Compound	Space group	System	Theory	Remark	Peak relaxation-time-normalized power factor at 300 K [×10¹⁰ W/(m K² s)]	Peak relaxation-time-normalized power factor at 600 K [×10¹⁰ W/(m K² s)]	Peak relaxation-time-normalized power factor at 900 K [×10¹⁰ W/(m K² s)]
CaZnSi<sub>3</sub>O<sub>8</sub>	P-1	holes	r2SCAN + spin-orbit coupling	The holes are so heavy that they may hop rather than move in bands, which the calculation assumes	7.2	7.8	7.0
BaPt	P6<sub>3</sub>/mmc	electrons	r2SCAN + spin-orbit coupling	The undoped crystal's own electrons and holes change the coefficient by 10 μV/K or more up to 10²¹ per cm³ at 300 K, up to 10²¹ at 600 K and up to 10²¹ at 900 K, and the second set's often at heavier doping and lower temperature too. Those values hang on the overlap, and on giving electrons and holes the same relaxation time. HSE06 gives these bands no gap	6.3	20	26